Calculated properties

1. cubic yttrium oxide, Si-on-Y substitution, 24d site, coordinated by 6 O at 2.28 Å on average, elemental reservoirs: HSE06 (remark: a hybrid suits this metal reservoir poorly; not checked against measurements) defect formation energy at mid-gap 3.46 eV, energetically most favorable charge state, Fermi level halfway between VBM and CBM 1 e, defect formation energy at the valence band maximum (q = +1) 0.63 eV
2. alpha-Al2O3 (R-3c), interstitial Ar, with the pure elements as reservoirs: HSE06 (remark: a lower state may be missing; not checked against measurements) defect formation energy at mid-gap 12.66 eV, energetically most favorable charge state, Fermi level halfway between VBM and CBM 0.00 e, defect formation energy at the valence band maximum (q = +3) 6.08 eV, defect formation energy at the valence band maximum (q = 0) 12.66 eV, defect formation energy at the valence band maximum (q = -2) 28.14 eV
3. gallium arsenide, Bi-on-As substitution, μi = μi(pure element) for every species: HSE06 (remark: not checked against measurements) defect formation energy at mid-gap 1.34 eV, energetically most favorable charge state, Fermi level halfway between VBM and CBM 0.00 e, defect formation energy at the valence band maximum (q = 0) 1.34 eV
4. α-tin monoxide, Si interstitial defect, μi = μi(pure element) for every species: HSE06 (remark: an unsure finite-size correction; a lower state may be missing; not checked against measurements) defect formation energy at mid-gap 1.56 eV, energetically most favorable charge state, Fermi level halfway between VBM and CBM 1 e, defect formation energy at the valence band maximum (q = +1) 1.39 eV, defect formation energy at the valence band maximum (q = 0) 1.71 eV
5. greenockite (cadmium sulfide), Cl-on-S substitution, μi = μi(pure element) for every species: HSE06 (remark: not checked against measurements) defect formation energy at mid-gap -0.68 eV, energetically most favorable charge state, Fermi level halfway between VBM and CBM 1 e, defect formation energy at the valence band maximum (q = +1) -1.79 eV
6. gallium nitride, Cr interstitial defect, μi = μi(pure element) for every species: rev-vdW-DF2 with HSE06 band edges (remark: a lower state may be missing; an unsure finite-size correction; not checked against measurements) defect formation energy at mid-gap 5.01 eV, energetically most favorable charge state, Fermi level halfway between VBM and CBM 3 e
7. 3C-SiC (F-43m), As on Si's site, with the pure elements as reservoirs: rev-vdW-DF2 with HSE06 band edges (remark: not checked against measurements) defect formation energy at mid-gap 1.85 eV, energetically most favorable charge state, Fermi level halfway between VBM and CBM 1 e
8. polar orthorhombic zirconia, W-on-Zr substitution, μi = μi(pure element) for every species: rev-vdW-DF2 with HSE06 band edges (remark: not checked against measurements) defect formation energy at mid-gap 4.69 eV, energetically most favorable charge state, Fermi level halfway between VBM and CBM 2 e
9. zinc-blende boron phosphide, C-on-B substitution, μi = μi(pure element) for every species: rev-vdW-DF2 with HSE06 band edges (remark: not checked against measurements) defect formation energy at mid-gap 2.21 eV, energetically most favorable charge state, Fermi level halfway between VBM and CBM 1 e
10. 2H-tungsten disulfide, Mg interstitial defect, μi = μi(pure element) for every species: rev-vdW-DF2 with HSE06 band edges (remark: a lower state may be missing; not checked against measurements) defect formation energy at mid-gap 0.59 eV, energetically most favorable charge state, Fermi level halfway between VBM and CBM 2 e
11. cristobalite-like GeSe2 (I-42d), B on Ge's site, with the pure elements as reservoirs: rev-vdW-DF2 with HSE06 band edges (remark: not checked against measurements) defect formation energy at mid-gap 0.58 eV, energetically most favorable charge state, Fermi level halfway between VBM and CBM -1 e
12. ordered inverse spinel zinc orthostannate (No. 91), Cl-on-O substitution, 8d site, nearest neighbors 3 Zn + 1 Sn, mean bond length 2.04 Å, Δμ = 0 relative to the pure elements: rev-vdW-DF2 with HSE06 band edges (remark: not converged with the cell's size; not checked against measurements) defect formation energy at mid-gap 1.06 eV, energetically most favorable charge state, Fermi level halfway between VBM and CBM 1 e
13. ceria (CeO2) (Fm-3m), interstitial Al, with the pure elements as reservoirs: HSE06 (remark: a lower state may be missing; not checked against measurements) defect formation energy at mid-gap -3.60 eV, energetically most favorable charge state, Fermi level halfway between VBM and CBM 3 e, defect formation energy at the valence band maximum (q = +3) -9.04 eV, defect formation energy at the valence band maximum (q = +2) -6.10 eV
14. orthorhombic GeAsSe (No. 52), O-on-Se substitution, μi = μi(pure element) for every species: HSE06 (remark: not checked against measurements) defect formation energy at mid-gap -1.49 eV, energetically most favorable charge state, Fermi level halfway between VBM and CBM 0.00 e, defect formation energy at the valence band maximum (q = 0) -1.49 eV
15. 2H-MoS2 (P63/mmc), Ir on Mo's site, with the pure elements as reservoirs: r2SCAN+rVV10 with HSE06 band edges (remark: not checked against measurements) defect formation energy at mid-gap 4.38 eV, energetically most favorable charge state, Fermi level halfway between VBM and CBM 0.00 e
16. ferroelectric lithium niobate (No. 161), S-on-O substitution, μi = μi(pure element) for every species: rev-vdW-DF2 with HSE06 band edges (remark: not checked against measurements) defect formation energy at mid-gap 4.04 eV, energetically most favorable charge state, Fermi level halfway between VBM and CBM 2 e
17. B-Nb2O5 (C2/c), Gd on Nb's site, with the pure elements as reservoirs: r2SCAN with HSE06 band edges (remark: the guest's 4f shell is frozen; not checked against measurements) defect formation energy at mid-gap 1.43 eV, energetically most favorable charge state, Fermi level halfway between VBM and CBM -2 e
18. tetragonal lead titanate, Ru-on-Pb substitution, μi = μi(pure element) for every species: HSE06 (remark: a hybrid suits this metal reservoir poorly; not checked against measurements) defect formation energy at mid-gap 2.32 eV, energetically most favorable charge state, Fermi level halfway between VBM and CBM 0.00 e, defect formation energy at the valence band maximum (q = +4) -1.06 eV, defect formation energy at the valence band maximum (q = +1) 0.76 eV, defect formation energy at the valence band maximum (q = 0) 2.32 eV, defect formation energy at the valence band maximum (q = -1) 4.29 eV
19. β-silicon nitride, Ti-on-Si substitution, μi = μi(pure element) for every species: HSE06 (remark: a hybrid suits this metal reservoir poorly; not checked against measurements) defect formation energy at mid-gap 0.05 eV, energetically most favorable charge state, Fermi level halfway between VBM and CBM 0.00 e, defect formation energy at the valence band maximum (q = 0) 0.05 eV, defect formation energy at the valence band maximum (q = -1) 3.63 eV, defect formation energy at the valence band maximum (q = -2) 9.04 eV
20. B-Ta2O5 (C2/c), Re on Ta's site, with the pure elements as reservoirs: r2SCAN with HSE06 band edges (remark: not checked against measurements) defect formation energy at mid-gap 5.03 eV, energetically most favorable charge state, Fermi level halfway between VBM and CBM 2 e
21. cubic ordered In0.75Al0.25As (No. 215), B-on-Al substitution, ordered compound, μi set to the pure elements: HSE06 (remark: not checked against measurements) defect formation energy at mid-gap 2.42 eV, energetically most favorable charge state, Fermi level halfway between VBM and CBM 0.00 e, defect formation energy at the valence band maximum (q = 0) 2.42 eV
22. rutile germanium dioxide, Sb-on-Ge substitution, μi = μi(pure element) for every species: r2SCAN with HSE06 band edges (remark: not checked against measurements) defect formation energy at mid-gap 0.88 eV, energetically most favorable charge state, Fermi level halfway between VBM and CBM 1 e
23. tetragonal barium titanate (No. 99), Zr-on-Ba substitution, μi = μi(pure element) for every species: HSE06 (remark: the perfect host is probably unstable at 0 K; a hybrid suits this metal reservoir poorly; not checked against measurements) defect formation energy at mid-gap -1.87 eV, energetically most favorable charge state, Fermi level halfway between VBM and CBM 2 e, defect formation energy at the valence band maximum (q = +2) -5.24 eV, defect formation energy at the valence band maximum (q = +1) -1.97 eV
24. rutile tin dioxide (No. 136), Li-on-Sn substitution, μi = μi(pure element) for every species: r2SCAN with HSE06 band edges (remark: not checked against measurements) defect formation energy at mid-gap 6.83 eV, energetically most favorable charge state, Fermi level halfway between VBM and CBM -1 e